amorphous Si3N4 with 4.3 NH2 and 4.3 NH per nm², carrying the product of N-H* + MoF6 → N-MoF5* + HF, reaction MoF5* + H2 → MoHF4* + HF, 1.16 nm² cell, gas at 10 Pa by transition-state theory on rev-vdW-DF2//r²SCAN+rVV10 (remark: not checked against measurements; its edge-sharing tetrahedra may be unusually reactive; one patch of a glass that a learned potential made; the precursor's own reaction is doubtful; the saddle may be that of another motion; the slab has a lower form) => Arrhenius activation energy E_a with the adsorbed state as initial state, T = 250 °C 1.03 eV, log10 k_fwd (k_fwd in s⁻¹, adsorbed reactant) at 250 °C -0.7, log10 of the backward rate constant (s⁻¹) at 250 °C 11.6, log10 of the reactive sticking coefficient at 250 °C -14.8